Calculated properties

hybrid DFT (HSE06) run on Hf6MoAl [I4/mmm], (100) surface, 4.5 Å film finished: workfunction = 4.09 eV
hybrid DFT (HSE06) run on Ga₂Mg₄Sr(100) slab [Cmmm], 11.3-Å-thick slab finished: near-Fermi-level density of states (DOS, window half-width ≈ 0.2 eV) = 0.446 states/eV per atom